Calculated properties

At the PET-OMAD-S (machine-learned potential) level, ordered K2Te0.5Se0.5 in P4/mmm shows a formation energy of -1.0 eV/atom. According to HSE, NiZnGa in P42/mmc has a formation energy of -0.3 eV/atom. At the GGA-PBEsol level, CsNa2TaS4 in I-42m shows a formation energy of -1.2 eV/atom. According to N12, EuFeGe3 in I4mm has a formation energy of -0.5 eV/atom. According to GGA-PBEsol, Mg2ZnGa5 in Cmmm has a formation energy of -0.1 eV/atom. At the rVV10 level, ordered MgMo0.5W0.5Se4 in C2 shows a formation energy of -0.4 eV/atom. At the r2SCAN+rVV10 level, CdSbP in P3m1 shows a formation energy of 0.1 eV/atom. At the HSE level, MgHfCu4Zn2 in P4/mmm (remark: doubtful: it includes the strain energy of another functional's geometry) shows a formation energy of -0.1 eV/atom. According to rSCAN, ordered Ta2CSi0.5Ge0.5 in P-6m2 has a formation energy of -0.6 eV/atom. At the PET-OMat-S (machine-learned potential) level, MgZrAg in P4/nmm shows a formation energy of -0.2 eV/atom. According to HSE, Ti3Al5 in P4/mmm has a formation energy of -0.3 eV/atom. At the HSE level, TaRhNi2 in I4/mmm shows a formation energy of -0.4 eV/atom. At the vdW-DF3-opt1 level, ordered MgAsS2Br0.5Cl0.5 in Cm shows a formation energy of -1.0 eV/atom. At the OFR2 level, Hf2SbS in R3m shows a formation energy of -0.9 eV/atom. At the HSE level, ordered Mg0.25Zn0.75S0.5Se0.5 in Amm2 shows a formation energy of -1.0 eV/atom. According to GGA-PBEsol, Ba6Na2CdIn3 in Immm has a formation energy of -0.3 eV/atom. According to HSE, MnRuNiAl in F-43m has a formation energy of -0.5 eV/atom. According to r²SCAN, Li2CdSnTe4 in I-4 has a formation energy of -0.7 eV/atom. At the HSE level, Zn3GeAl in P63mc (remark: doubtful: it includes the strain energy of another functional's geometry) shows a formation energy of 0.1 eV/atom. According to HSE, Ca4Sn2SeO7 in Pm has a formation energy of -2.3 eV/atom. At the HSE level, Nb3Mo3Al2C4 in P3m1 (remark: doubtful: it includes the strain energy of another functional's geometry) shows a formation energy of -0.3 eV/atom. At the LDA level, MgGeSe3 in R-3 shows a formation energy of -0.5 eV/atom. According to BEEF-vdW, TaNb2Au6In3 in Cmmm has a formation energy of 0.0 eV/atom. At the HSE level, ZrTaNbRu3 in P4mm (remark: doubtful: it includes the strain energy of another functional's geometry) shows a formation energy of -0.5 eV/atom. According to PET-OMAD-S (machine-learned potential), ZrTaC in C2/m has a formation energy of -0.6 eV/atom. According to HSE06+D3(BJ), Ca2CdI2Br4 in C2/m has a formation energy of -1.9 eV/atom. According to r²SCAN, Ru2Cu3 in I4/mmm has a formation energy of 0.3 eV/atom. According to HSE, Ca2HgPb in Fm-3m has a formation energy of -0.7 eV/atom. At the r²SCAN level, ZrIr2Ga in P4/mmm shows a formation energy of -0.8 eV/atom. According to MACE-MPA-0 (machine-learned potential), Ru2TiMoSi4 in Pm has a formation energy of -0.5 eV/atom. According to AM05, ordered Mg0.2Cd0.8Te in I-4m2 has a formation energy of -0.4 eV/atom. At the MS1 level, NbRh5 in Cmmm (remark: doubtful: it includes the strain energy of another functional's geometry) shows a formation energy of -0.4 eV/atom.